Si at the Σ13 (31-40)[0001] symmetric tilt grain boundary in hcp Ru (solute concentration at the boundary of 1 atom/0.83 nm²) was studied in PBEsol (remark: the same calculation in r2SCAN missed its lab check), where its min E_seg vs. substitutional solute in bulk Ru (E_seg < 0: segregation favored) equals -1.47 eV.